Simulation summary

InP0.9375Sb0.0625–InAs0.25P0.75 heterointerface, (001) orientation, at the in-plane lattice constant of InP | HSE06+SOC | barrier height for electrons going from InP0.9375Sb0.0625 to InAs0.25P0.75 -0.0503 eV | barrier height for holes going from InP0.9375Sb0.0625 to InAs0.25P0.75 0.0310 eV | calculated bandgap of InP0.9375Sb0.0625 1.11 eV | calculated bandgap of InAs0.25P0.75 1.09 eV
Ba0.5Sr0.5ZrO3–LaScO3 heterointerface, (001) orientation, at the in-plane lattice constant of Ba0.5Sr0.5Zr0.5Sn0.5O3 | a dielectric-dependent hybrid+SOC (remark: this method failed a lab check: barrier for electrons) | barrier height for electrons going from Ba0.5Sr0.5ZrO3 to LaScO3 1.03 eV
AlAs–AlP heterointerface, (110) orientation, at the in-plane lattice constant of GaAs0.4375P0.5625 | HSE06+SOC | barrier height for electrons going from AlAs to AlP -0.114 eV | barrier height for holes going from AlAs to AlP 0.647 eV | calculated bandgap of AlAs 1.65 eV | calculated bandgap of AlP 2.18 eV
Sr0.5Ca0.5Zr0.75Hf0.25O3–PbTiO3 heterointerface, (001) orientation, at the in-plane lattice constant of YSc0.25In0.75O3 | a dielectric-dependent hybrid+SOC (remark: this method failed a lab check: barrier for electrons) | barrier height for electrons going from Sr0.5Ca0.5Zr0.75Hf0.25O3 to PbTiO3 -2.13 eV